We ran rev-vdW-DF2 on the band of the Si-O stretch of OH bonded to Si (mixed with the Si-O stretch of O bonded to Hf and Si; the higher in wavenumber of 2 such; one mode per cell) at the reacting site after the step O-H* + O-HfBr3* → (O)2HfBr2* + HBr (earlier: HfBr4 binds at O-H and loses Br as HBr) on amorphous SiO2 with 4.1 OH per nm² (1.5 nm² cell) (remark: such values missed their lab check in r2SCAN+rVV10; one small patch, and a learned potential made the glass; the product may have lower forms) and found that its harmonic frequency is 1005 1/cm.